Calculated properties

compound	space group	theory	remark	computed optical band gap (G0W0-BSE) [eV]	experiment
α-quartz-type BPO4	-	G0W0 with the Bethe-Salpeter equation (from r2SCAN)	estimated for the indirect exciton, with the direct one at 10.16 eV	10.02	-
rhombohedral NaInS2	R-3m	G0W0 with the Bethe-Salpeter equation (from r2SCAN)	estimated for the indirect exciton, with the direct one at 3.30 eV	3.05	band gap 2.3 eV